Relaxed structures from a DFT study of Hf at the Σ5 (001) twist grain boundary in fcc Rh

They can include metastable forms and reference structures, such as a clean host or a free molecule. Learned potentials proposed many of the starting structures, and made any amorphous part.

A periodic cell (HfRh149), relaxed in r2SCAN with the first 20 atoms held:
150
Lattice="6.0093 6.0093 0 -6.0093 6.0093 0 -1.7949 2.9904 29.013" pbc="T T T"
Rh 1.199 3.612 0.053
Rh 1.199 9.621 0.053
Rh -1.803 6.61 1.849
Rh 4.206 6.611 1.849
Rh 0.623 1.818 2.097
Rh -0.586 4.186 2.097
Rh -4.228 5.393 2.096
Rh 1.781 5.392 2.096
Rh 0.623 7.827 2.097
Rh -3.02 9.035 2.098
Rh 2.989 9.035 2.098
Rh -0.586 10.195 2.097
Rh -1.814 4.178 28.816
Rh -4.18 5.386 28.814
Rh -3.021 7.82 28.818
Rh 2.988 7.82 28.818
Rh -5.389 9.029 28.817
Rh 0.62 9.029 28.817
Rh -1.814 10.187 28.816
Rh -4.18 11.394 28.814
Rh -1.199 2.392 3.909
Rh -2.394 4.823 3.912
Rh 3.615 4.823 3.913
Rh -0.006 6.014 3.912
Rh -3.588 7.208 3.911
Rh 2.421 7.207 3.911
Rh -1.2 8.402 3.909
Rh 1.209 9.617 3.949
Rh -0.006 12.022 3.912
Rh 1.209 3.607 3.951
Rh 0.613 1.799 5.82
Rh -0.596 4.212 5.822
Rh -4.191 5.419 5.825
Rh 1.819 5.418 5.826
Rh -1.791 6.613 5.821
Rh 4.221 6.611 5.82
Rh 0.611 7.806 5.819
Rh -2.985 9.014 5.821
Rh 3.024 9.014 5.818
Rh -0.597 10.22 5.821
Rh -1.176 2.409 7.713
Rh 1.214 3.61 7.723
Rh -2.393 4.806 7.715
Rh 0.018 6.012 7.717
Rh -3.582 7.221 7.721
Rh 2.429 7.223 7.718
Rh -1.177 8.417 7.717
Rh 1.215 9.619 7.718
Rh -2.391 10.816 7.72
Rh 0.019 12.023 7.717
Rh -0.581 4.221 9.616
Rh -4.182 5.41 9.617
Rh 1.828 5.419 9.614
Rh -1.782 6.603 9.611
Rh 4.231 6.619 9.607
Rh -5.377 7.814 9.619
Rh 0.638 7.814 9.611
Rh -2.986 9.019 9.621
Rh 3.023 9.025 9.618
Rh -0.573 10.23 9.615
Rh -1.171 2.408 11.498
Rh 1.228 3.63 11.515
Rh -2.385 4.813 11.537
Rh 0.041 6.017 11.531
Rh -3.585 7.175 11.516
Rh 2.435 7.222 11.522
Rh -1.134 8.401 11.467
Rh 1.237 9.638 11.542
Rh -2.38 10.85 11.508
Rh 0.035 12.021 11.531
Rh -2.943 9.001 13.241
Rh -0.577 4.191 13.342
Rh -0.607 10.209 13.342
Rh -1.75 6.623 13.368
Rh 4.258 6.639 13.359
Rh 0.61 7.849 13.364
Rh -5.369 7.854 13.358
Rh 3.056 9 13.367
Rh -4.193 5.415 13.595
Rh 1.834 5.431 13.563
Rh -1.171 2.446 15.412
Rh -1.211 8.388 15.409
Hf -3.703 9.591 15.534
Rh -0.061 4.873 15.657
Rh -2.5 6.011 15.654
Rh -4.859 7.12 15.674
Rh 1.237 7.165 15.655
Rh 2.352 9.617 15.654
Rh -0.046 10.78 15.667
Rh -2.432 12.019 15.661
Rh -1.833 4.195 17.479
Rh -4.251 5.382 17.534
Rh 1.775 5.395 17.528
Rh -0.635 6.623 17.488
Rh -3.03 7.799 17.497
Rh 2.998 7.807 17.489
Rh -5.468 8.999 17.499
Rh 0.559 8.987 17.483
Rh -1.833 10.178 17.481
Rh -0.637 12.608 17.499
Rh -1.251 2.38 19.419
Rh -0.032 4.792 19.391
Rh -2.414 5.978 19.413
Rh -4.832 7.209 19.402
Rh 1.165 7.223 19.413
Rh -1.233 8.404 19.399
Rh -3.629 9.594 19.39
Rh 2.381 9.59 19.404
Rh -0.013 10.809 19.424
Rh -2.425 12 19.397
Rh -1.826 4.197 21.298
Rh -4.229 5.397 21.3
Rh 1.781 5.395 21.297
Rh -0.615 6.597 21.301
Rh -3.023 7.795 21.294
Rh 2.986 7.792 21.298
Rh -5.43 9.007 21.294
Rh 0.579 9.001 21.3
Rh -1.828 10.204 21.294
Rh -0.616 12.608 21.305
Rh -0.01 4.797 23.196
Rh -2.42 5.993 23.195
Rh -4.822 7.207 23.198
Rh 1.19 7.204 23.197
Rh -7.23 8.404 23.192
Rh -1.222 8.401 23.192
Rh -3.62 9.604 23.193
Rh 2.39 9.602 23.198
Rh -0.01 10.803 23.197
Rh -2.417 12.002 23.198
Rh -1.803 4.2 25.092
Rh -4.219 5.406 25.092
Rh -0.611 6.601 25.094
Rh -3.012 7.795 25.089
Rh 3 7.796 25.092
Rh -5.426 9.003 25.091
Rh 0.585 9 25.092
Rh -1.802 10.205 25.091
Rh -4.217 11.416 25.091
Rh -0.611 12.61 25.093
Rh -0.005 4.813 27.003
Rh -2.394 6.005 27
Rh -4.824 7.199 27.003
Rh 1.187 7.199 27.002
Rh -7.209 8.392 27.003
Rh -1.2 8.391 27.003
Rh -3.607 9.606 26.963
Rh 2.402 9.606 26.965
Rh -0.006 10.821 27.002
Rh -2.393 12.014 27.002

A periodic cell (HfRh149), relaxed in r2SCAN with the first 20 atoms held:
150
Lattice="6.0093 6.0093 0 -6.0093 6.0093 0 -1.7949 2.9904 29.013" pbc="T T T"
Rh 1.199 3.612 0.053
Rh 1.199 9.621 0.053
Rh -1.803 6.61 1.849
Rh 4.206 6.611 1.849
Rh 0.623 1.818 2.097
Rh -0.586 4.186 2.097
Rh -4.228 5.393 2.096
Rh 1.781 5.392 2.096
Rh 0.623 7.827 2.097
Rh -3.02 9.035 2.098
Rh 2.989 9.035 2.098
Rh -0.586 10.195 2.097
Rh -1.814 4.178 28.816
Rh -4.18 5.386 28.814
Rh -3.021 7.82 28.818
Rh 2.988 7.82 28.818
Rh -5.389 9.029 28.817
Rh 0.62 9.029 28.817
Rh -1.814 10.187 28.816
Rh -4.18 11.394 28.814
Rh -1.205 2.391 3.905
Rh -2.398 4.823 3.913
Rh 3.609 4.822 3.912
Rh -0.013 6.013 3.912
Rh -3.594 7.206 3.912
Rh 2.413 7.209 3.913
Rh -1.207 8.4 3.908
Rh 1.202 9.615 3.95
Rh -0.016 12.021 3.913
Rh 1.204 3.603 3.951
Rh 0.6 1.794 5.82
Rh -0.607 4.209 5.82
Rh -4.204 5.416 5.822
Rh 1.805 5.417 5.823
Rh -1.802 6.611 5.825
Rh 4.205 6.61 5.821
Rh 0.598 7.805 5.824
Rh -2.996 9.012 5.824
Rh 3.013 9.014 5.819
Rh -0.609 10.217 5.823
Rh -1.195 2.404 7.721
Rh 1.176 3.617 7.706
Rh -2.42 4.784 7.703
Rh -0.001 6.013 7.722
Rh -3.597 7.219 7.722
Rh 2.429 7.208 7.704
Rh -1.196 8.414 7.727
Rh 1.194 9.615 7.724
Rh -2.409 10.81 7.721
Rh 0.011 12.038 7.704
Rh -0.588 4.216 9.62
Rh -4.207 5.41 9.621
Rh 1.802 5.41 9.621
Rh -1.804 6.595 9.61
Rh 4.193 6.603 9.614
Rh -5.4 7.801 9.62
Rh 0.616 7.813 9.614
Rh -3.02 9.016 9.614
Rh 2.997 9.028 9.62
Rh -0.601 10.232 9.615
Rh -1.203 2.404 11.486
Rh 1.227 3.572 11.534
Rh -2.367 4.834 11.531
Rh 2.379 7.246 11.532
Rh -0.035 11.997 11.531
Rh 0.045 5.999 11.56
Rh -3.618 7.166 11.559
Hf -1.202 8.414 11.553
Rh 1.215 9.661 11.562
Rh -2.446 10.832 11.559
Rh -0.588 4.165 13.358
Rh -1.772 6.56 13.405
Rh 4.193 6.656 13.359
Rh -5.452 7.803 13.358
Rh 0.653 7.846 13.405
Rh -3.054 8.983 13.402
Rh 3.05 9.027 13.356
Rh -0.632 10.27 13.405
Rh -4.205 5.408 13.619
Rh 1.803 5.409 13.619
Rh -1.198 2.396 15.427
Rh -1.198 8.405 15.406
Rh 0.015 4.826 15.662
Rh -2.425 5.99 15.706
Rh -4.774 7.191 15.656
Rh 1.218 7.174 15.701
Rh -3.613 9.633 15.704
Rh 2.379 9.617 15.659
Rh 0.031 10.817 15.707
Rh -2.408 11.982 15.66
Rh -1.799 4.178 17.485
Rh -4.202 5.4 17.531
Rh 1.808 5.4 17.531
Rh -0.604 6.614 17.498
Rh -2.989 7.812 17.499
Rh 3.028 7.804 17.485
Rh -5.421 9.005 17.485
Rh 0.595 8.996 17.5
Rh -1.791 10.195 17.499
Rh -0.596 12.63 17.484
Rh -1.196 2.395 19.403
Rh -0.005 4.796 19.402
Rh -2.392 6.001 19.403
Rh -4.806 7.21 19.404
Rh 1.207 7.209 19.405
Rh -1.196 8.404 19.409
Rh -3.601 9.6 19.403
Rh 2.412 9.598 19.402
Rh -0.004 10.809 19.403
Rh -2.39 12.014 19.402
Rh -1.804 4.198 21.297
Rh -4.202 5.401 21.301
Rh 1.807 5.401 21.301
Rh -0.589 6.602 21.302
Rh -3 7.796 21.298
Rh 3.01 7.798 21.297
Rh -5.405 9.011 21.297
Rh 0.604 9.012 21.298
Rh -1.805 10.209 21.298
Rh -0.59 12.612 21.302
Rh 0.011 4.799 23.198
Rh -2.398 5.996 23.197
Rh -4.804 7.209 23.197
Rh 1.206 7.21 23.197
Rh -7.213 8.405 23.193
Rh -1.204 8.405 23.193
Rh -3.601 9.606 23.194
Rh 2.408 9.606 23.195
Rh 0.009 10.809 23.197
Rh -2.399 12.005 23.198
Rh -1.789 4.2 25.092
Rh -4.204 5.409 25.092
Rh -0.598 6.603 25.09
Rh -2.998 7.797 25.09
Rh 3.011 7.798 25.09
Rh -5.412 9.003 25.092
Rh 0.597 9.004 25.092
Rh -1.79 10.21 25.092
Rh -4.205 11.418 25.092
Rh -0.598 12.612 25.09
Rh 0.001 4.814 27.003
Rh -2.387 6.006 27.001
Rh -4.817 7.199 27.002
Rh 1.192 7.199 27.002
Rh -7.204 8.392 27.004
Rh -1.194 8.392 27.003
Rh -3.601 9.607 26.964
Rh 2.408 9.607 26.964
Rh 0.001 10.823 27.003
Rh -2.387 12.016 27.001

A slab (HfRh149), relaxed in r2SCAN with the first 20 atoms held:
150
Lattice="6.0093 6.0093 0 -6.0093 6.0093 0 0 0 39.71" pbc="T T F"
Rh 0.605 3.029 19.661
Rh -1.831 4.188 19.656
Rh 4.178 4.187 19.656
Rh -4.195 5.39 19.652
Rh 1.814 5.39 19.652
Rh -3.036 7.826 19.664
Rh 2.973 7.825 19.664
Rh 0.605 9.038 19.661
Rh -0.605 6.606 19.913
Rh 5.404 6.606 19.913
Rh -3.582 3.59 21.702
Rh 2.427 3.589 21.702
Rh -1.147 4.804 21.945
Rh -2.357 7.175 21.948
Rh 3.652 7.175 21.948
Rh -1.147 10.813 21.945
Rh 0.012 2.368 21.956
Rh -4.791 6.016 21.954
Rh 1.218 6.016 21.954
Rh 0.012 8.377 21.956
Rh 1.191 1.201 6.489
Rh -1.212 2.403 6.489
Rh 2.393 3.605 6.489
Rh -0.01 4.807 6.489
Rh -2.414 6.009 6.489
Rh 3.596 6.009 6.489
Rh 1.191 7.211 6.489
Rh -1.212 8.412 6.489
Rh 2.393 9.614 6.489
Rh -0.01 10.816 6.489
Rh 0.591 3.004 8.31
Rh -1.814 4.206 8.31
Rh 4.196 4.206 8.31
Rh -4.217 5.408 8.31
Rh 1.792 5.408 8.311
Rh -0.611 6.61 8.31
Rh 5.398 6.61 8.31
Rh -3.015 7.812 8.311
Rh 2.994 7.812 8.311
Rh 0.591 9.013 8.31
Rh 1.191 1.2 10.217
Rh -1.212 2.403 10.218
Rh 2.393 3.605 10.216
Rh -0.011 4.807 10.218
Rh -2.414 6.01 10.217
Rh 3.596 6.01 10.217
Rh 1.191 7.209 10.217
Rh -1.211 8.412 10.218
Rh 2.393 9.614 10.216
Rh -0.011 10.816 10.218
Rh 0.59 3.004 12.126
Rh -1.812 4.206 12.126
Rh 4.197 4.206 12.126
Rh -4.217 5.409 12.125
Rh 1.792 5.409 12.125
Rh -0.611 6.61 12.13
Rh 5.398 6.61 12.13
Rh -3.015 7.811 12.125
Rh 2.994 7.811 12.125
Rh 0.59 9.013 12.126
Rh 1.192 1.207 14.024
Rh -1.218 2.403 14.025
Rh 2.393 3.605 14.021
Rh -0.004 4.808 14.025
Rh -2.414 6.002 14.024
Rh 3.595 6.002 14.024
Rh 1.192 7.217 14.024
Rh -1.218 8.412 14.025
Rh 2.393 9.614 14.021
Rh -0.004 10.817 14.025
Rh 0.582 3.001 15.923
Rh -1.805 4.207 15.922
Rh 4.204 4.207 15.922
Rh -4.219 5.416 15.924
Rh 1.791 5.416 15.924
Rh -0.612 6.61 15.922
Rh 5.398 6.61 15.922
Rh -3.013 7.804 15.924
Rh 2.997 7.804 15.924
Rh 0.582 9.011 15.923
Rh 1.179 1.198 17.842
Rh -1.208 2.391 17.84
Rh 2.392 3.603 17.8
Rh -0.015 4.819 17.837
Rh -2.4 6.013 17.839
Rh 3.61 6.013 17.839
Rh 1.179 7.207 17.842
Rh -1.208 8.4 17.84
Rh 2.393 9.613 17.8
Rh -0.015 10.829 17.837
Rh -0.57 0.582 23.806
Rh -1.783 2.992 23.773
Rh 0.644 4.187 23.772
Rh -2.976 5.38 23.77
Rh 3.032 5.381 23.771
Rh -0.57 6.591 23.809
Rh -4.171 7.807 23.775
Rh 1.837 7.808 23.774
Rh -1.784 9 23.771
Rh 0.642 10.195 23.773
Rh 0.034 2.394 25.685
Rh -3.574 3.589 25.684
Rh 2.436 3.589 25.684
Rh -1.173 4.783 25.688
Rh -4.769 5.988 25.685
Rh 1.241 5.99 25.688
Rh -2.379 7.196 25.688
Rh 3.631 7.198 25.686
Rh 0.032 8.403 25.688
Rh -1.175 10.793 25.685
Rh -0.569 0.584 27.593
Rh -1.781 2.964 27.569
Rh 0.633 4.198 27.585
Rh -2.966 5.391 27.586
Rh 3.059 5.383 27.569
Rh -0.569 6.593 27.594
Rh -4.199 7.804 27.568
Rh 1.826 7.796 27.586
Rh -1.772 8.989 27.585
Rh 0.642 10.223 27.569
Rh 0.043 2.386 29.501
Rh -3.574 3.589 29.497
Rh 2.435 3.589 29.497
Rh -1.169 4.783 29.483
Rh -4.777 5.98 29.501
Rh 1.242 5.994 29.485
Rh -2.381 7.192 29.485
Rh 3.637 7.206 29.501
Rh 0.03 8.404 29.483
Rh -1.182 10.8 29.501
Rh -0.57 0.584 31.394
Rh -1.732 3.023 31.411
Rh 0.65 4.171 31.412
Rh -2.992 5.373 31.413
Rh 3.002 5.431 31.412
Rh -4.141 7.756 31.412
Rh 1.853 7.813 31.413
Rh -1.79 9.015 31.412
Rh 0.593 10.164 31.411
Hf -0.57 6.593 31.503
Rh 0.06 2.363 33.229
Rh -3.574 3.588 33.237
Rh 2.435 3.589 33.236
Rh 4.81 4.814 33.229
Rh -4.801 5.963 33.228
Rh 3.662 7.223 33.229
Rh -1.169 4.751 33.304
Rh 1.272 5.993 33.306
Rh -2.411 7.193 33.306
Rh 0.03 8.435 33.304

A slab (HfRh149), relaxed in r2SCAN with the first 20 atoms held:
150
Lattice="6.0093 6.0093 0 -6.0093 6.0093 0 0 0 39.71" pbc="T T F"
Rh 0.605 3.029 19.661
Rh -1.831 4.188 19.656
Rh 4.178 4.187 19.656
Rh -4.195 5.39 19.652
Rh 1.814 5.39 19.652
Rh -3.036 7.826 19.664
Rh 2.973 7.825 19.664
Rh 0.605 9.038 19.661
Rh -0.605 6.606 19.913
Rh 5.404 6.606 19.913
Rh -3.582 3.59 21.702
Rh 2.427 3.589 21.702
Rh -1.147 4.804 21.945
Rh -2.357 7.175 21.948
Rh 3.652 7.175 21.948
Rh -1.147 10.813 21.945
Rh 0.012 2.368 21.956
Rh -4.791 6.016 21.954
Rh 1.218 6.016 21.954
Rh 0.012 8.377 21.956
Hf -1.212 8.413 6.273
Rh 1.217 1.235 6.48
Rh -1.211 2.404 6.51
Rh 2.381 3.626 6.468
Rh -0.038 4.83 6.48
Rh -2.432 5.99 6.466
Rh 3.626 5.987 6.481
Rh 1.206 7.191 6.468
Rh 2.369 9.582 6.48
Rh 0.011 10.837 6.467
Rh -0.593 0.603 8.316
Rh 0.591 3.02 8.317
Rh -1.829 4.205 8.316
Rh -4.216 5.408 8.325
Rh 1.793 5.408 8.329
Rh -0.624 6.623 8.293
Rh -2.998 7.825 8.292
Rh 2.997 7.797 8.317
Rh 0.577 9.002 8.291
Rh -1.798 10.204 8.293
Rh 1.177 1.19 10.233
Rh -1.21 2.404 10.22
Rh -3.6 3.617 10.232
Rh 2.398 3.601 10.215
Rh -0.001 4.791 10.233
Rh -2.408 6.016 10.216
Rh 3.587 6.026 10.233
Rh 1.188 7.214 10.217
Rh -1.21 8.413 10.206
Rh -0.015 10.811 10.216
Rh 0.589 3.008 12.126
Rh -1.814 4.205 12.126
Rh 4.201 4.207 12.119
Rh -4.216 5.409 12.128
Rh 1.793 5.409 12.128
Rh -0.613 6.61 12.124
Rh 5.402 6.612 12.13
Rh -3.015 7.814 12.12
Rh 2.997 7.808 12.126
Rh 0.592 9.011 12.12
Rh 1.193 1.21 14.024
Rh -1.217 2.403 14.028
Rh 2.394 3.606 14.021
Rh -0.007 4.809 14.025
Rh -2.415 6.003 14.024
Rh 3.599 6.001 14.025
Rh 1.192 7.216 14.024
Rh -1.217 8.412 14.024
Rh 2.393 9.612 14.021
Rh -0.003 10.817 14.025
Rh 0.582 3.004 15.924
Rh -1.807 4.206 15.924
Rh 4.206 4.209 15.922
Rh -4.218 5.416 15.927
Rh 1.791 5.416 15.927
Rh -0.613 6.609 15.922
Rh 5.4 6.612 15.924
Rh -3.013 7.806 15.923
Rh 2.998 7.802 15.925
Rh 0.583 9.009 15.923
Rh 1.18 1.199 17.841
Rh -1.208 2.391 17.841
Rh 2.393 3.603 17.801
Rh -0.015 4.82 17.837
Rh -2.4 6.014 17.839
Rh 3.611 6.013 17.839
Rh 1.179 7.207 17.842
Rh -1.208 8.401 17.839
Rh 2.392 9.612 17.8
Rh -0.014 10.828 17.837
Rh -0.57 0.582 23.809
Rh -1.785 2.992 23.771
Rh 0.644 4.186 23.772
Rh -2.977 5.38 23.77
Rh 3.033 5.38 23.77
Rh -0.57 6.591 23.809
Rh -4.172 7.809 23.774
Rh 1.838 7.808 23.774
Rh -1.785 9.001 23.771
Rh 0.644 10.196 23.771
Rh 0.031 2.395 25.685
Rh -3.574 3.589 25.686
Rh 2.435 3.589 25.685
Rh -1.173 4.783 25.684
Rh -4.769 5.99 25.684
Rh 1.24 5.99 25.685
Rh -2.38 7.196 25.685
Rh 3.629 7.196 25.685
Rh 0.031 8.404 25.685
Rh -1.173 10.792 25.684
Rh -0.57 0.584 27.584
Rh -1.773 2.982 27.58
Rh 0.631 4.196 27.58
Rh -2.969 5.392 27.581
Rh 3.04 5.392 27.581
Rh -0.57 6.593 27.584
Rh -4.182 7.795 27.58
Rh 1.827 7.796 27.58
Rh -1.773 8.991 27.58
Rh 0.631 10.205 27.58
Rh 0.03 2.387 29.492
Rh -3.575 3.589 29.488
Rh 2.434 3.589 29.488
Rh -1.172 4.79 29.492
Rh -4.777 5.992 29.492
Rh 1.233 5.992 29.492
Rh -2.375 7.195 29.492
Rh 3.635 7.195 29.492
Rh 0.03 8.397 29.492
Rh -1.172 10.8 29.492
Rh -0.571 0.584 31.398
Rh -1.773 2.989 31.396
Rh 0.631 4.189 31.395
Rh -2.976 5.392 31.396
Rh 3.033 5.392 31.396
Rh -0.571 6.594 31.398
Rh -4.175 7.795 31.396
Rh 1.834 7.795 31.396
Rh -1.773 8.999 31.396
Rh 0.631 10.198 31.395
Rh 0.03 2.387 33.218
Rh -3.576 3.589 33.218
Rh 2.433 3.589 33.218
Rh -1.172 4.791 33.218
Rh -4.778 5.992 33.218
Rh 1.231 5.992 33.218
Rh -2.373 7.195 33.218
Rh 3.636 7.195 33.218
Rh 0.03 8.396 33.218
Rh -1.172 10.8 33.218
